Calculated properties

When tetragonal CuAl2 (110) on a trigonal GaPO4 (0001) substrate is calculated with r2SCAN+rVV10, the shortest distance across is 1.75 Å and the interface dipole is -1.11 eV.
We ran r2SCAN+rVV10 on Fm-3m NaF(100) on P41212 SiO2(001) and found that its shortest distance across is 1.62 Å.
When the In0.5Ga0.5As–In0.625Al0.375As heterointerface, coherently strained to (001)-oriented InP is calculated with HSE06 + spin-orbit coupling, the electron barrier from the first layer into the second is 0.335 eV, the hole barrier from the first layer into the second is 0.162 eV, the calculated first layer's gap is 0.652 eV and the calculated second layer's gap is 1.15 eV.
We ran r2SCAN+rVV10 on R-3m PdCoO2(0001) on Im-3m V(110), fit 4 and found that its work of separation is 6.74 J/m², its shortest distance across is 2.48 Å and its contact potential is -0.505 eV.
When a bilayer with InSe on top of GaS is calculated with r2SCAN+rVV10 with HSE06 band edges (remark: this method failed a lab check: barrier for holes), the hole barrier from the lower sheet into the upper is -0.381 eV.
We ran r2SCAN with HSE06 band edges on the interface between Mo2C and GaP (110) (remark: this method failed a lab check: a barrier's change between two contacts on one III–V crystal; this method failed a lab check: a barrier's change between two nitrides or other such compounds on Si or Ge) and found that its electron barrier is 1.13 eV and its hole barrier is 1.10 eV.
We ran r2SCAN+rVV10 on tetragonal WSi2 (001) on a cubic AlSb (100) substrate, coincidence cell 2 and found that its shortest distance across is 2.59 Å and its interface dipole is -0.144 eV.
We ran r2SCAN on the interface between NiAs and CdSe (10-10) and found that its interface energy is 0.837 J/m².
We ran r2SCAN+rVV10 with HSE06 band edges on cubic SrTiO3 (100) covered by perovskite KTaO3 (100) and found that its valence offset (film less substrate) is -0.780 eV and its conduction offset (film less substrate) is -0.686 eV.
We ran derived from HSE06 and from an estimate of the branch point (r2SCAN) on PbHg3CdZn4Sn3O16 (space group P1) and found that its shifted height of the branch point above the conduction-band bottom is 1.160 eV.
Measurements on Si3N4 (amorphous) find a band gap of 5.0 eV (approximate value). When beta-silicon nitride (space group P63/m, No. 176) is calculated with HSE06, the calculated band gap is 5.78 eV.
When hexagonal MnSb (10-10) on a rock-salt MgO (100) substrate is calculated with r2SCAN+rVV10, the shortest distance across is 3.03 Å and the interface dipole is 0.477 eV.